DFT results

CdGeO$_2$ in P4mm (at a pressure of 1 GPa) was studied in rev-vdW-DF2 (remark: doubtful: it relaxed to a cell whose proportions differ from the given one's by over 8%), where its m$_e$* equals 0.53 m_0.